DFT results

## amorphous SiO2 with a surface OH density of 4.1 nm⁻², band of the N-C stretch of CH3 bonded to N (mixed with the skeletal bend at Hf bonded to three N and O; N-C stretch of CH2 bonded to C and N; the higher in wavenumber of 2 such; 2 modes per cell) at the reacting site before the step O-H* + O-Hf(NEtMe)3* → (O)2Hf(NEtMe)2* + HNEtMe (earlier: Hf(NEtMe)4 binds at O-H and loses NEtMe as HNEtMe), 1.5 nm² cell
PBEsol results
remark: not checked against measurements; one small patch, and a learned potential made the glass
IR band intensity per simulation cell (electric field along the surface normal): 3.7 km/mol

## (2×1)-reconstructed Si(100) surface with each dimer atom capped by a single H, band of the Si-Cl stretch of Cl bonded to Si (mixed with the motion of the slab's own bonds; one mode per cell) at the reacting site after the step Si-H* + HfCl4 → Si-Cl* + HfHCl3, 1.2 nm² cell
PBEsol results
remark: not checked against measurements; the product may have lower forms; rough, from few k-points
IR intensity per cell summed over both in-plane directions: 16 km/mol

## β-Si3N4(0001) surface terminated with 6.0 NH2 and 6.0 NH per nm², band of the bend of NH bonded to two Si (mixed with the torsion of NH2 bonded to Si; the 4th highest in wavenumber of 4 such; one mode per cell) at the reacting site before the step N-HfCl3* + NH3 → N-HfCl2(NH2)* + HCl (earlier: HfCl4 binds at N-H and loses Cl as HCl), 1.5 nm² cell
rev-vdW-DF2 results
remark: not checked against measurements
IR band intensity per simulation cell (electric field along the surface normal): 0.4 km/mol

## (2×1)-reconstructed Ge(100) surface with each dimer atom capped by a single H, band of the antisymmetric deformation of CH3 bonded to C (mixed with the scissor of CH2 bonded to C and N; 5 modes per cell) at the reacting site after the step Ge-H* + Hf(NEtMe)4 → Ge-Hf(NEtMe)3* + HNEtMe, 1.3 nm² cell
r2SCAN+rVV10 results
remark: not checked against measurements; this method's intensities are noisy on Si and Ge, and weak ones by twofold or more; the product may have lower forms
IR band intensity per simulation cell (electric field along the surface normal): 15 km/mol

## hydroxylated (0001) surface of α-Al2O3 at a bridging OH coverage of 15.3 nm⁻², band of the symmetric C-H stretch of CH3 bonded to C (2 modes per cell) at the reacting site after the step O-H* + Hf(MeCp)2Me(OMe) → O-Hf(MeCp)2(OMe)* + CH4, 1.4 nm² cell
r2SCAN+rVV10 results
remark: not checked against measurements; the product may have lower forms
IR band intensity per simulation cell (electric field along the surface normal): 0.9 km/mol

## (-111) facet of monoclinic HfO2 hydroxylated to 2.3 terminal and 2.3 bridging OH sites per nm², band of the O-H stretch of OH bonded to Hf (one mode per cell) at the reacting site before the step O-H* + HfCl4 → O-HfCl3* + HCl, 1.3 nm² cell
PBEsol results
remark: not checked against measurements; rough, from few k-points
IR intensity per cell summed over both in-plane directions: 9.8 km/mol

## 4H-SiC(0001) surface with each topmost Si atom terminated by one H, band of the Si-H stretch of SiH bonded to three C (the higher in wavenumber of 2 such; 2 modes per cell) at the reacting site after the step Si-H* + HfCl4 → Si-HfCl3* + HCl, 1.0 nm² cell
r2SCAN+rVV10 results
remark: not checked against measurements; the product may have lower forms
IR band intensity per simulation cell (electric field along the surface normal): 13 km/mol

## bare AlN(10-10), band of the rock of CH3 bonded to N (mixed with the umbrella of CH3 bonded to Si; the highest in wavenumber of 4 such; one mode per cell) at the reacting site after the step SiMe3(NMe2) → SiMe3* + NMe2*, 0.9 nm² cell
r2SCAN+rVV10 results
remark: not checked against measurements; the product may have lower forms
IR band intensity per simulation cell (electric field along the surface normal): 4.7 km/mol

## clean Si0.75Ge0.25(001)-2×1, band of the antisymmetric deformation of SiH3 bonded to Si (2 modes per cell) at the reacting site after the step SiH4(g) → SiH3* + H* (at the two atoms of one dimer (bare Si and bare Si)), 2.4 nm² cell
PBEsol results
remark: not checked against measurements; the product may have lower forms
IR band intensity per simulation cell (electric field along the surface normal): 2.4 km/mol